{"formula": "one Br atom on free-standing monolayer 1H-MoS2 with two S vacancies, one in each face and as close as they can be", "xc": "HSE06-D3(BJ) on r2SCAN+rVV10 geometries", "remark": "r2SCAN+rVV10 missed the one such barrier measured; bonds of the sheet break open; new bonds form within the sheet; partly strain, at r2SCAN+rVV10's lattice constant", "ΔE from the free atom to the saddle point for through-sheet diffusion [eV]": -0.21, "saddle-point energy for passage through the sheet, referenced to ½ Br2 [eV]": 0.94, "transmission transition-state energy referenced to the adsorbed atom on the undefected layer [eV]": 0.53}